chalcopyrite AGS(1 1 0) surface, thickness t = 7.9 Å by PBE => electron affinity 4.1 eV
ordered Mg0.2Hg0.8Te(1 0 0) surface [I-4m2], thickness t = 9.2 Å by PBE => electron affinity 3.9 eV
In2Ga3Al3N8 [Pm] by HSE06@PBE => computed band gap 2.6 eV
Hf3SeS5 [P31m] by PBE+D3(BJ) => lattice constant a 6.274 Å, lattice constant c 5.824 Å, density 6.481 g/cm³, mean distance to the nearest neighbour 2.551 Å, mean spacing of the layers 5.824 Å
HfWO5 [Pmma], neutral vacancy on the oxygen sublattice (site 4 of 4), 28-atom cell, μi = μi(pure element) by PBE => defect formation energy 4.9 eV
SnBi4Te7 [P-3m1] by rev-vdW-DF2 => lattice constant a 4.438 Å, lattice constant c 24.13 Å [experimental value: a = 4.404 Å (trigonal)]
ordered HfSe1.75Te0.25 [Pm], sulfur incorporated on the selenium sublattice (site 4 of 7), on 1 of 14 sublattice sites by PBE+D3(BJ) => computed gap between filled and empty levels 0.000 eV
lithium zinc phosphide [F-43m] by BLYP => shear modulus (Hill average) 44.45 GPa, Young's modulus (Hill average) 104.9 GPa, elastic constant C11 111.5 GPa, elastic constant C12 26.36 GPa, elastic constant C44 45.76 GPa, Poisson's ratio (Hill average) 0.180
Hf2ZrNb2S10 [Cm] by PBE+D3(BJ) => lattice constant a 30.29 Å, lattice constant b 3.491 Å, lattice constant c 5.726 Å, density 5.236 g/cm³, mean distance to the nearest neighbour 2.499 Å, β of the conventional cell 90.14 °
MgB2TiO6 [R-3], neutral B vacancy, 40-atom cell by PBEsol => mean outward shift of the defect site's first shell of neighbours 0.284 Å, largest shift of a host atom 0.284 Å
WMoS2Se2 [P-6m2], neutral molybdenum antisite on the selenium site, 24-atom cell, μi = μi(pure element) by LDA (remark: doubtful: it includes the strain energy of another functional's geometry) => defect formation energy 5.1 eV
SnGe2SeTe2 [P3m1], arsenic incorporated on the tellurium sublattice (3-fold site), on 1 of 8 sublattice sites by MACE-MPA-0 (machine-learned potential) => substitution energy 0.6 eV
Mg2Cl3Br [P-6m2], (11-20) surface, 6.5 Å film by PBEsol => computed band gap 3.1 eV
aluminum nitride, freestanding sheet by PBEsol => ionization potential 5.4 eV
ordered Hf0.5Zr0.5O2(0 0 1) surface [P21], thickness t = 10.6 Å by PBE => computed band gap 2.6 eV
ordered InP0.25As0.75 [R3m], neutral vacancy on the arsenic sublattice (site 3 of 3), 32-atom cell, μi = μi(pure element) by PBEsol => defect formation energy 2.3 eV